compound  space group  system  functional  remark  result
AuTlBr₄  C2/m  ε_biax = -2.25% in the (010) plane  rVV10  -  lowest optical phonon at the zone centre (negative if imaginary) 38.50 cm⁻¹
orthorhombic CuGeO₃  -  -  LDA  not the ground state  net magnetic moment 0.11 μB/atom